{"formula": "clean (0001) surface of β-Si3N4", "case": "surface N atom (bonded to 3 Si, and to Ti of the adsorbate; 0.1 Å below the adsorbate-free surface's top heavy atom) beside intact adsorbed Ti(NMe2)4, coverage 0.67 per nm²", "xc": "r²SCAN ΔSCF on r²SCAN+rVV10 geometries", "remark": "its lab check passed, but had no case like this; the surface is metastable, as it has a lower form; at best metastable, as a reacted form is lower", "N 1s BE (vs. E_vac of the adsorbate-free surface, one-point calibration to experiment) [eV]": 403.26, "N 1s chemical shift referenced to the substrate's own N 1s line [eV]": 0.62, "N 1s CLS in the initial-state approximation, relative to the substrate peak [eV]": 0.95, "final-state (screening) contribution to the N 1s binding energy shift from the substrate line [eV]": -0.33}
{"formula": "bare α-quartz SiO2(0001), closed by siloxane bridges", "case": "N atom (in C2H6N; bonded to 2 C, and to Si of the surface) of the adsorbed product of the step SiMe3(NMe2) → SiMe3* + NMe2*, coverage 0.70 per nm²", "xc": "r²SCAN ΔSCF on r²SCAN+rVV10 geometries", "remark": "its lab check passed, but had no case like this; the product may have lower forms", "N 1s BE (vs. E_vac of the adsorbate-free surface, one-point calibration to experiment) [eV]": 404.14}
{"formula": "bare AlN(10-10) surface", "case": "surface N atom (bonded to 3 Al, and to Al of the adsorbate; 0.1 Å above the adsorbate-free surface's top heavy atom) beside reacted AlMe2(OiPr) (split into C4H10AlO (on Al and N) and CH3 (on Al)), coverage 0.59 per nm²", "xc": "r²SCAN ΔSCF on r²SCAN+rVV10 geometries", "remark": "its lab check passed, but had no case like this; other products may be lower", "N 1s BE (vs. E_vac of the adsorbate-free surface, one-point calibration to experiment) [eV]": 401.55, "N 1s chemical shift referenced to the substrate's own N 1s line [eV]": 0.44, "N 1s CLS in the initial-state approximation, relative to the substrate peak [eV]": 0.57, "final-state (screening) contribution to the N 1s binding energy shift from the substrate line [eV]": -0.13}
{"formula": "adsorbate-free W(110)", "case": "N atom (bonded to 2 C and Sn; one of 2 alike) of intact adsorbed Sn(NMe2)4, coverage 0.88 per nm²", "xc": "RPBE ΔSCF on r²SCAN+rVV10 geometries", "remark": "its lab check passed, but had no case like this; at best metastable, as a reacted form is lower", "EB(N 1s) (EF = 0, calibrated to one experimental line) [eV]": 397.58}
{"formula": "TiN(111) with NH adsorbed at 100% of the lattice positions that the next N atoms would occupy", "case": "N atom (in C4H13N2Si; bonded to 2 C and Si; accepting an H bond from N; one of 2 alike) of the adsorbed product of the step N-H* + SiH(NMe2)3 → N-SiH(NMe2)2* + HNMe2, coverage 1.08 per nm²", "xc": "r²SCAN ΔSCF on r²SCAN+rVV10 geometries", "remark": "its lab check passed, but had no case like this; an idealized termination; the product may have lower forms; the hole is probably overscreened in this small cell", "EB(N 1s) (EF = 0, calibrated to one experimental line) [eV]": 399.56, "N 1s chemical shift referenced to the substrate's own N 1s line [eV]": 2.34, "final-state (screening) contribution to the N 1s binding energy shift from the substrate line [eV]": 2.24}